{"compound": "MgCu3B", "space_group": "Amm2", "method": "DFT-PBEsol", "frequency of the lowest Γ-point optical mode (negative values denote imaginary frequencies) [1/cm]": 66.44}
{"compound": "MoN2F4", "space_group": "P-1", "system": "-1.6% uniaxial strain along [100]", "method": "rVV10", "frequency of the lowest Γ-point optical mode (negative values denote imaginary frequencies) [1/cm]": 28.68}